Calculated properties

transition-state theory on r2SCAN+rVV10 predicts that the reaction O-H* + MoCl5 → O-MoCl4* + HCl at a full inhibitor layer of pivalic acid (bound by tBuCOOH + OH* → C5H9O2* + H2O; 2.8 per nm²), less one molecule per cell, on OH-terminated amorphous SiO2 (4.1 OH nm⁻²) (1.45 nm² cell, gas at 10 Pa) (remark: not checked against measurements; one patch of a glass that a learned potential made; the slab has a lower form; with estimated vibrations) has a 400 °C desorption rate constant of the gaseous product, as log10(k/s⁻¹) of 12.6 and a log10 γ (γ = reaction probability per collision) at 400 °C of -4.8.